{"formula": "diffusion of the pair of substitutional Cu and a vacancy on Ta sites along the (10-12) twin boundary in WC-type TaN", "xc": "RPBE", "remark": "not checked against measurements; the defect probably lies lower away from the boundary; not relaxed in its magnetic state", "migration barrier in the easiest direction minus the bulk's [eV]": 0.37, "migration barrier in the easiest direction minus the bulk's, plus the segregation energy [eV]": -0.87}